{"formula": "Sc6Cu2O", "sg": "P2_1/c", "xc": "DFT (r2SCAN)", "bulk elastic modulus [GPa]": 87}
{"formula": "Al5P3Se3", "sg": "Pmm2", "xc": "DFT (r2SCAN)", "bulk elastic modulus [GPa]": 61}
{"formula": "AgPS2", "sg": "C2/c", "xc": "DFT (r2SCAN)", "bulk elastic modulus [GPa]": 23}
{"formula": "PtAuAl4", "sg": "P4/mmm", "xc": "DFT (r2SCAN)", "bulk elastic modulus [GPa]": 128}
{"formula": "CaTiAs2", "sg": "R-3m", "xc": "DFT (r2SCAN)", "bulk elastic modulus [GPa]": 78}
{"formula": "C7H11N3O2S", "sg": "P-1", "xc": "r²SCAN+rVV10", "bulk elastic modulus [GPa]": 16}
{"formula": "CaVMoO6", "sg": "Cc", "xc": "r²SCAN+U", "bulk elastic modulus [GPa]": 105}
{"formula": "CaFeInO4", "sg": "Cmcm", "xc": "r²SCAN+U", "bulk elastic modulus [GPa]": 107}
{"formula": "Cr3SiB4", "sg": "Pmmm", "xc": "DFT (r2SCAN)", "bulk elastic modulus [GPa]": 273}
{"formula": "ZrMn6GaSn5", "sg": "P-6m2", "xc": "DFT (r2SCAN)", "bulk elastic modulus [GPa]": 70}
{"formula": "Ca2RuSi2", "sg": "C2/m", "xc": "DFT (r2SCAN)", "bulk elastic modulus [GPa]": 65}
{"formula": "BaSr4Zn5", "sg": "P4/mmm", "xc": "DFT (r2SCAN)", "bulk elastic modulus [GPa]": 27}
{"formula": "CsK2Cu3As2", "sg": "R-3m", "xc": "r²SCAN+rVV10", "bulk elastic modulus [GPa]": 29}
{"formula": "Ca4Au3Zn", "sg": "Pmm2", "xc": "DFT (r2SCAN)", "bulk elastic modulus [GPa]": 47}
{"formula": "BaMg4In", "sg": "Cmcm", "xc": "DFT (r2SCAN)", "bulk elastic modulus [GPa]": 30}
{"formula": "Pd7P2Te", "sg": "I4/mmm", "xc": "DFT (r2SCAN)", "bulk elastic modulus [GPa]": 153}